{"formula": "Bi3 Nb12 Ta1", "sg": "Pmmm", "xc": "DFT-r2SCAN", "Fermi-level density of states [per eV per atom]": 0.55}
{"formula": "Bi1 Cu1 Pd1 Se3", "sg": "P2_12_12_1", "xc": "DFT-r2SCAN", "compression modulus [GPa]": 47}
{"formula": "ordered Sr0.5Ca0.5Zn", "sg": "Fm-3m", "xc": "DFT-r2SCAN", "absorption cross section per particle volume (C_abs/V) for a small sphere immersed in water, 400 to 700 nm [μm²/μm³]": 35, "absorption cross section per particle volume (C_abs/V) for a small sphere immersed in water, 700 to 1350 nm [μm²/μm³]": 8.2}
{"formula": "Ce1 I6 Li2 Na1", "sg": "R3", "xc": "r2SCAN+U", "minimum Li–I interatomic distance [Å]": 2.98, "minimum Ce–I interatomic distance [Å]": 3.15, "minimum Na–I interatomic distance [Å]": 3.16}